When the reaction HCOOH* → CHOH* + O* on Rh(111) precovered with 1.9 (Cp) per nm² (1.57 nm² cell) is calculated with r²SCAN+rVV10//rev-vdW-DF2 (remark: the same calculation in rev-vdW-DF2 missed its lab check on clean surfaces' barriers; an adsorbed state may be short-lived; the slab's lower magnetic state isn't used), the activation barrier from the adsorbed reactant is 0.90 eV.

When decomposition of surface-bound SiHOC(CH3)(CHC(CH3)(O)) to adsorbed acetylacetonate and adsorbed SiH on ruthenium (10-11) (acac: acetylacetonate) is calculated with r²SCAN+rVV10//rev-vdW-DF2 (remark: the same calculation in rev-vdW-DF2 missed its lab check), the activation barrier from the adsorbed reactant is 0.50 eV.